First-principles data

Q: What does LAK ΔSCF on r2SCAN geometries give for a Zn atom (neighbours O at 1.96, 2.10, 2.17 and 2.19 Å; H at 1.65 Å; nearest metal Ga at 2.84 Å; 1.65 Å from the defect) at interstitial H (charge -1; as H on metal; nearest metals Zn at 1.6 Å, In at 1.9 Å, Zn at 2.9 Å, In at 3.1 Å and Ga at 3.2 Å) in amorphous InGaZnO4 (cooled at 270 K/ps) (remark: not checked against measurements; a learned potential made the glass; usually not the lowest form at this charge; without the cell's charged background, about 0.2 eV higher per unit of positive charge)?
A: The core-level Zn 2p binding-energy shift (relative to its element's mean in the defect-free film) is 0.25 eV.

Q: What does HSE06 ΔSCF on r2SCAN geometries give for a Zn atom (with a share of the trapped electrons; neighbours O at 1.92, 1.98 and 2.05 Å; nearest metal In at 2.58 Å; 2.47 Å from the defect) at interstitial H (charge -1; as a hydroxyl; nearest metals Zn at 2.4 Å, Zn at 2.5 Å, Ga at 2.5 Å, Ga at 2.8 Å and In at 3.2 Å) in amorphous indium gallium zinc oxide with an atomic ratio of In:Ga:Zn = 1:1:4 (remark: not checked against measurements; a learned potential made the glass; it may ionize in a larger cell; metals trap two of the electrons, and in HSE06 such forms are almost never as stable as charge +1; includes a lasting rearrangement of the glass; without the cell's charged background, about 0.2 eV higher per unit of positive charge)?
A: The core-level Zn 2p binding-energy shift (relative to its element's mean in the defect-free film) is -0.24 eV.